crystal	symmetry	system	method	remark	result
tetragonal ordered CaZr0.5Ti0.5O3	P4/mmm	-	DFT-PBE	-	calculated Eg^dir 1.977 eV
ordered MgI1.25Br0.75	-	2D slab, +1.5% equibiaxial in-plane strain	DFT-PBEsol	-	ionization potential (IP) 6.55 eV
InSc2N3	P-3m1	on the lattice of YSc2N3	MACE-MPA-0 (machine-learned potential)	without LO-TO splitting	top zone-centre optical mode 545 cm^-1
K2SeBr6	Fm-3m	+1% biaxial strain in the (001) plane	DFT-PBEsol	-	density 3.780 g/cm³; mean nearest-neighbour distance 2.809 Å; shortest Se nearest-neighbour distance 2.563 Å; longest Se bond length in the first coordination shell 2.568 Å; out-of-plane strain normal to (001) -1.105 %